Computed values

According to SevenNet-0 (machine-learned potential), Bi1 O6 Sb1 Zn2 (R-3) has a polycrystalline shear modulus in the Voigt-Reuss-Hill approximation of 42.71 GPa, a Young's modulus (Voigt–Reuss–Hill average) of 115.4 GPa, a C11 of 221.4 GPa, a C12 of 113.6 GPa, a C13 of 94.34 GPa and a C33 of 146.9 GPa.
At the PET-OMat-S (machine-learned potential) level, Hf1 Mg1 Zn6 (P4/mmm) shows a polycrystalline shear modulus in the Voigt-Reuss-Hill approximation of 42.36 GPa, a Young's modulus (Voigt–Reuss–Hill average) of 107.0 GPa, a C11 of 132.1 GPa, a C12 of 34.71 GPa, a C13 of 59.12 GPa and a C33 of 108.9 GPa.
According to MACE-MPA-0 (machine-learned potential), Hg4 Se5 Sn1 (I-4) has a polycrystalline shear modulus in the Voigt-Reuss-Hill approximation of 2.28 GPa, a Young's modulus (Voigt–Reuss–Hill average) of 6.70 GPa, a C11 of 35.49 GPa, a C12 of 31.84 GPa, a C13 of 29.58 GPa and a C33 of 38.35 GPa.
At the SevenNet-l3i5 (machine-learned potential) level, ordered CuIn0.5Ga0.5TeSe (Fmm2) shows a polycrystalline shear modulus in the Voigt-Reuss-Hill approximation of 19.84 GPa, a Young's modulus (Voigt–Reuss–Hill average) of 52.88 GPa, a ν_VRH of 0.333, a longitudinal sound speed in the polycrystalline material of 3.745 km s⁻¹, a vt (polycrystal) of 1.874 km s⁻¹ and a Debye temperature derived from elastic moduli of 209.6 K.
At the SevenNet-l3i5 (machine-learned potential) level, C3 Ge4 Si2 Sn3 (Cm) shows a polycrystalline shear modulus in the Voigt-Reuss-Hill approximation of 30.56 GPa, a Young's modulus (Voigt–Reuss–Hill average) of 82.18 GPa, a frequency of the highest optical mode at Γ in the computed cell of 742.0 cm-1, an energy of mixing ΔE_mix (reference states: SnGe2C and SnSi2C, both in space group R3m) of -53.57 meV atom⁻¹, a ν_VRH of 0.344 and an empirically estimated Vickers hardness of 4.615 GPa.
According to PET-OMat-S (machine-learned potential), Al2 Pt3 Rh1 Y2 (P3m1) has a polycrystalline shear modulus in the Voigt-Reuss-Hill approximation of 46.04 GPa, a Young's modulus (Voigt–Reuss–Hill average) of 122.5 GPa, a C11 of 195.7 GPa, a C12 of 109.5 GPa, a C13 of 79.04 GPa and a C33 of 170.0 GPa.
At the DFT (PBEsol) level, ordered Ga0.6Al0.4As0.4Sb0.6 (R3m) shows a polycrystalline shear modulus in the Voigt-Reuss-Hill approximation of 34.37 GPa, a Young's modulus (Voigt–Reuss–Hill average) of 86.35 GPa, a C11 of 111.1 GPa, a C12 of 36.30 GPa and a C13 of 29.58 GPa.
According to PET-OMat-S (machine-learned potential), H1 N2 Sr2 (C2/c) has a polycrystalline shear modulus in the Voigt-Reuss-Hill approximation of 21.78 GPa, a Young's modulus (Voigt–Reuss–Hill average) of 55.74 GPa, a ν_VRH of 0.280, a longitudinal sound speed in the polycrystalline material of 4.380 km s⁻¹, a vt (polycrystal) of 2.423 km s⁻¹ and a Debye temperature derived from elastic moduli of 305.1 K.
According to EAM (force field), Al5 Pt1 (P-3m1) (remark: doubtful: it relaxed to a cell whose proportions differ from the given one's by over 8%) has a polycrystalline shear modulus in the Voigt-Reuss-Hill approximation of 36.12 GPa, a Young's modulus (Voigt–Reuss–Hill average) of 95.97 GPa, a C11 of 172.2 GPa, a C12 of 86.62 GPa, a C13 of 65.01 GPa and a C33 of 102.1 GPa.
At the SevenNet-0 (machine-learned potential) level, Ag1 Co2 Ni3 (P4/mmm) shows a polycrystalline shear modulus in the Voigt-Reuss-Hill approximation of 54.35 GPa, a Young's modulus (Voigt–Reuss–Hill average) of 148.6 GPa, a C11 of 297.8 GPa, a C12 of 100.8 GPa, a C13 of 162.0 GPa and a C33 of 227.7 GPa.
According to DFT (PBEsol), Sc1 Te1 Y1 (P4/nmm) has a polycrystalline shear modulus in the Voigt-Reuss-Hill approximation of 37.41 GPa, a Young's modulus (Voigt–Reuss–Hill average) of 96.28 GPa, a C11 of 103.7 GPa, a C12 of 68.31 GPa, a C13 of 51.55 GPa and a C33 of 127.0 GPa.
At the DFT (PBEsol) level, ordered CuIn0.5Ga0.5S2 (I-42m) shows a polycrystalline shear modulus in the Voigt-Reuss-Hill approximation of 31.50 GPa, a Young's modulus (Voigt–Reuss–Hill average) of 83.82 GPa, a C11 of 108.4 GPa, a C12 of 72.19 GPa and a C13 of 68.48 GPa.